Calculations on a sheet of Al2SeS with GGA-PBEsol yield a conduction band minimum below the vacuum level of 4.07 eV.
Calculations on a two-dimensional structure of CrPCl (+3% in-plane uniaxial strain perpendicular to the shortest lattice vector, other dimensions fixed) with WC (remark: doubtful) yield a conduction band minimum below the vacuum level of 5.38 eV.
With GGA-PBEsol, we obtain for a sheet of AgBr a conduction band minimum below the vacuum level of 4.52 eV.
Calculations on a two-dimensional structure of Ge3Si3P4As2 with GGA-PBEsol (remark: doubtful) yield a conduction band minimum below the vacuum level of 3.98 eV.
With HSE, we obtain for a two-dimensional structure of Sn4N4Cl3Br (lattice fixed to that of Ti4N4Cl3Br) (remark: doubtful) a conduction band minimum below the vacuum level of 3.89 eV.
Calculations on a sheet of CrBr3 with optB86b-vdW yield a conduction band minimum below the vacuum level of 4.83 eV.
Calculations on a two-dimensional structure of Bi3SbSe6 (-1% in-plane uniaxial strain perpendicular to the shortest lattice vector) with GGA-PBEsol yield a conduction band minimum below the vacuum level of 5.05 eV.
Calculations on a two-dimensional structure of ordered PtS0.5Se1.5 with r²SCAN (remark: doubtful) yield a conduction band minimum below the vacuum level of 4.29 eV.